compound & case & functional & Bader charge on Si [e] & net Bader charge of all ligands [e] & displacement of the Si atom away from the surface [Å] & smallest bond length linking the silicon atom to the surface [Å] & Nb(Si–surface), remaining \\
\hline
(0001) surface of β-Si₃N₄ covered with 6.0 F/nm² and 6.0 NH/nm² & top Si atom (originally bonded to 3 N and 1 F) carrying 1 C2H5 (the surface has 1 F fewer), surface area of 1.50 nm² per cell & r2SCAN+rVV10 & 3.14 & -0.70 & 0.08 & 1.71 & 3 \\